Calculated properties

Compound, System, Functional, Remark, Thermodynamically stable charge state for all Fermi levels in the In0.5Ga0.5As gap [e]
interstitial H near the interface of Al2O3 on cation-terminated In0.5Ga0.5As(001), "4.4 Å into the amorphous Al2O3 from interface 1, the upper cation-terminated (001) face of In0.5Ga0.5As against Al2O3, bonded to 1 O at charge +1, bonded to 1 Al at charge -1", HSE06, one site in one model; shallow levels aren't counted; its depth differs with its charge, 1